## elementary step *NH → *H + *N on the Si-terminated (111) surface of CoSi2
RPBE//rev-vdW-DF2 results
activation energy from the adsorbed reactant: 1.69 eV

## the reaction HCHO* → HCO* + H* on Si-terminated C54-TiSi2(111)
r2SCAN+rVV10//rev-vdW-DF2 results
remark: the same calculation in rev-vdW-DF2 missed its lab check
activation energy from the adsorbed reactant: 1.09 eV
transition-state level on the energy profile, with the gas-phase reactant as zero: -0.64 eV